Simulation summary

AgCuAl (space group I4mm), (100) surface, 7.9 Å film; MACE-MPA-0 (machine-learned potential); E_surf 1.2 J/m^2